AgIn₆Sn₃ (space group P2₁/m, no. 11) / r²SCAN / 5s-projected electron count per Sn site in the occupied bands: 1.5 / occupied Sn 5s band centre relative to EF: -6.84 eV / 5p-projected electron count per Sn site in the occupied bands: 2.5 / occupied Sn 5p band centre relative to EF: -2.82 eV
SrMgAu₂Ge (space group Imm2, no. 44) / r²SCAN / Sr 4d partial density of states at the Fermi level per eV per Sr atom: 0.58 / Au 5d partial density of states at the Fermi level per eV per Au atom: 0.10 / Ge 4s partial density of states at the Fermi level per eV per Ge atom: 0.036 / Ge 4p partial density of states at the Fermi level per eV per Ge atom: 0.71
Li₃Pt₂Si (space group I4₁/amd, no. 141) / r²SCAN / average QTAIM charge of Li: 0.85 e / average QTAIM charge of Pt: -1.59 e / average QTAIM charge of Si: 0.63 e
Ir₆CuGa₅ (space group Cmmm, no. 65) / r²SCAN / formation energy per atom: -0.4 eV/atom
LiRhCu₆ (space group P6̄m2, no. 187) / r²SCAN / g(EF): 0.43 per eV per atom
AgPtO₃ (space group Fd3̄m, no. 227) / r²SCAN / magnitude of the Ag spin magnetic moment with spin-orbit coupling: 0.16 μB / magnitude of the Pt spin magnetic moment with spin-orbit coupling: 0.19 μB / magnitude of the O spin magnetic moment with spin-orbit coupling: 0.17 μB / total ms (with SOC): 0.93 μB per formula unit
BaAu₄In₆ (space group P6̄m2, no. 187) / r²SCAN / mean Ba Bader volume: 27.4 Å³ / mean Au Bader volume: 26.1 Å³ / mean In Bader volume: 21.1 Å³
Fe₇RhN₂ (space group Fm3̄m, no. 225) / r²SCAN / magnetization: 2.11 T / spin polarization at the Fermi level: -69 %